Computed values

| formula | symmetry | case | theory | result | measured |
|---|---|---|---|---|---|
| Sr(N3)2 | Fddd | - | r²SCAN | calculated band gap 4.1 eV | - |
| rhombohedral Y₆WO₁₂ | R3̄ | - | HSE06 | calculated band gap 4.6 eV | - |
| tetragonal Nb₅Cu₄Si₄ | I4/m | - | r²SCAN | E_f -0.5 eV per atom | - |
| fergusonite LuNbO4 | C2/c | - | r²SCAN | calculated min. direct gap 4.18 eV | - |
| YZr5O12 | P1 | (010) surface | r²SCAN | surface energy 1.3 J/m^2 | - |
| orthorhombic Y₂Co₂In | Cmmm | - | r²SCAN | maximum local magnetic moment 1.55 μ_B; spontaneous magnetization 0.00 T; unsigned degree of spin polarisation at E_F 0.00 %; lowest energy among non-FM spin configurations, referenced to FM -36 meV per magnetic atom | - |
| orthorhombic Pd₂B | Pnnm | - | r²SCAN | ρ_calc 9.76 g/cm³; formation energy ΔE_cp relative to the most competing phases -32 meV atom⁻¹; cohesive energy 5.07 eV per atom; total DOS at the Fermi energy 0.26 per eV per atom | density = 9.93 g/cm³ (orthorhombic, theoretical density from lattice) |
| orthorhombic La₅RhGa₂ | Pbam | - | r²SCAN+rVV10 | magnetic moment 0.0 μB per atom | - |
| Pt4Cu5Al | P-1 | - | r²SCAN | ρ_calc 14.12 g/cm³; formation energy ΔE_cp relative to the most competing phases 29 meV atom⁻¹; cohesive energy 4.96 eV per atom; total DOS at the Fermi energy 0.34 per eV per atom | - |
| monoclinic Sc₂Zr₃N₄ | C2/m | - | r²SCAN | E_f -1.8 eV per atom | - |
| cubic K₂LiGaF₆ | Fm3̄m | - | r²SCAN | bulk modulus B_0 56 GPa | - |
| tetragonal YIr₂P | I4₁/amd | - | r²SCAN | highest Γ-point phonon frequency without LO–TO splitting 508 1/cm; min. optical phonon freq. 39 1/cm; frequency ω for in-phase motion of yttrium and its periodic copies 132.3 1/cm | - |